{"formula": "gas-phase reaction MoCl5 + cyclo[OSiH2OSiH2] → Mo(OSiH2OSiH2Cl)Cl4", "case": "second reactant: a molecular model of a siloxane ring of two Si; surface modeled: silica", "xc": "ωB97M-V//ωB97X-D3(BJ)", "Eckart tunnelling correction κ for the highest-energy TS at 100 °C": 1, "Eckart tunnelling correction κ for the highest-energy TS at 200 °C": 1, "Eckart tunnelling correction κ for the highest-energy TS at 300 °C": 1, "Eckart tunnelling correction κ for the highest-energy TS at 400 °C": 1}
{"formula": "homogeneous gas reaction in which IrF6 and Zn(C2H5)2 swap ligands to yield Ir(C2H5)F5 and Zn(C2H5)F", "xc": "ωB97M-V//ωB97X-D3(BJ)", "Eckart tunnelling correction κ for the highest-energy TS at 100 °C": 1, "Eckart tunnelling correction κ for the highest-energy TS at 200 °C": 1, "Eckart tunnelling correction κ for the highest-energy TS at 300 °C": 1, "Eckart tunnelling correction κ for the highest-energy TS at 400 °C": 1}
{"formula": "gas-phase H2 activation by RhH(CO)3 through oxidative addition to yield RhH3(CO)3", "xc": "ωB97M-V//ωB97X-D3(BJ)", "Eckart tunnelling correction κ for the highest-energy TS at 100 °C": 1, "Eckart tunnelling correction κ for the highest-energy TS at 200 °C": 1, "Eckart tunnelling correction κ for the highest-energy TS at 300 °C": 1, "Eckart tunnelling correction κ for the highest-energy TS at 400 °C": 1}
{"formula": "the gas-phase abstraction SiH2Cl2 + H → SiHCl2 + H2", "xc": "ωB97M-V//ωB97X-D3(BJ)", "Eckart tunnelling correction κ for the highest-energy TS at 100 °C": 2.1, "Eckart tunnelling correction κ for the highest-energy TS at 200 °C": 1.6, "Eckart tunnelling correction κ for the highest-energy TS at 300 °C": 1.4, "Eckart tunnelling correction κ for the highest-energy TS at 400 °C": 1.3}